First-principles data

With r2SCAN+SOC, we obtain for a CSScY(11-20) slab (P6_3mc, hexagonal) (8.9 Å film) a CBM depth below vacuum of 3.33 eV.

Calculations on a (11-20) film of MgSn2As2 (about 8 Å thick (on the ordered crystal's own axes), with Pb for the outermost Sn) with hybrid DFT (HSE06) yield a CBM depth below vacuum of 4.27 eV.

With BEEF-vdW, we obtain for a free-standing 2D crystal of H2S2Sr (P-3m1, trigonal) (2 layers) a CBM depth below vacuum of 1.90 eV.

Calculations on a sheet of YHSe2 (P21/m) (2 layers) with rVV10 yield a CBM depth below vacuum of 4.37 eV.

With BLYP, we obtain for an ordered PbSe0.75Te0.25(001) slab (P2_1/m, monoclinic) (10.1 Å film) a CBM depth below vacuum of 3.40 eV.

With DFT (r2SCAN), we obtain for an O4TiW(001) slab (P2_1, monoclinic) (15.2 Å film) a CBM depth below vacuum of 5.87 eV.

With DFT (PBEsol), we obtain for a Ga2SSi(110) slab (I-42d, tetragonal) (11.7 Å film) a CBM depth below vacuum of 4.22 eV.

With r2SCAN+D3(BJ), we obtain for a KO2Y(11-20) slab (P6_3/mmc, hexagonal) (6.9 Å film) a CBM depth below vacuum of 0.81 eV.

Calculations on an ordered Sc0.6Ga0.4N(001) slab (Immm, orthorhombic) (7.7 Å film) with rMS-RPBEl yield a CBM depth below vacuum of 2.50 eV.

With HSEsol, we obtain for a neutral Sr vacancy (VSr) in a sheet of As2Ge2Sr (35-atom cell) a CBM depth below vacuum of 4.79 eV.

Calculations on the (100) surface of Sr4PbS5 (I4/mmm) (4.2 Å film) with GAM yield a CBM depth below vacuum of 2.35 eV.

With DFT (PBEsol), we obtain for an ordered InTe0.5S0.5(110) slab (Pmn2_1, orthorhombic) (9.4 Å film) a CBM depth below vacuum of 4.24 eV.

Calculations on the (100) surface of RbNaO (P4/nmm) (4.0 Å film) with SCAN yield a CBM depth below vacuum of 0.96 eV.

Calculations on the (010) surface of Sr2AlGeP (P21/m) (8.5 Å film) with HISS yield a CBM depth below vacuum of 2.35 eV.

With AM05, we obtain for a strontium stannate(110) slab (Cmcm, orthorhombic) (12.2 Å film) a CBM depth below vacuum of 2.49 eV.

With hybrid DFT (HSE06), we obtain for the (010) surface of AgCd2GaSe4 (Cm) (10.4 Å film) a CBM depth below vacuum of 4.15 eV.